Simulation summary

| compound | symmetry | case | functional | remark | result |
|---|---|---|---|---|---|
| ordered Hf₀.₅Zr₀.₅S₂ | P3̄m1 | neutral sulfur vacancy (V_S) (site 4 of 4), 36-atom simulation cell | LDA | doubtful | net spin magnetisation per cell 0.125 μB; maximum atom-resolved spin moment 0.019 μB |
| RuCoSi₂ | P4/mmm | (1 1 0) facet, 4.1 Å thin film | PBE | - | surface energy γ 1.4 J/m^2 |
| Li₂CrO₃ | Cc | - | LDA | doubtful: it includes the strain energy of another functional's geometry | E_form -2.4 eV per atom |
| ε-hafnium(II) hydride | - | neutral native hydrogen interstitial (Hᵢ), 48-atom supercell, H-rich conditions | r2SCAN | - | formation energy E_f 0.6 eV |
| scandium trichloride | R3̄ | ultrathin sheet, 4L | PBE+D3(BJ) | - | cleavage energy Ecl 0.2 J/m^2 |
| Mn₂Co | Fmmm | (0 0 1) facet, 18.0 Å thin film | PBEsol | - | net magnetic moment μ 1.5 μ_B/atom |
| hexagonal lanthanum sesquioxide | P3̄m1 | (101̄1) facet, 8.9 Å thin film | PBE+D3 | doubtful: it includes the strain energy of another functional's geometry | surface energy γ 1.4 J/m^2 |
| titanium monosilicide | - | slab model of the (001) surface, about 10 Å thick, with carbon in place of the outermost silicon | LDA | - | workfunction 3.4 eV |